{"compound": "SnCl4 adsorbed on bare Ru(0001)", "system": "coverage 0.99 per nm², reacted: split into Sn (on Ru) and 4 × Cl (on Ru), 4 Sn-Cl bonds opened", "method": "r2SCAN+rVV10", "length of the shortest adsorbate-to-surface Sn-Ru bond [Å]": 2.64, "length of the shortest adsorbate-to-surface Cl-Ru bond [Å]": 2.44}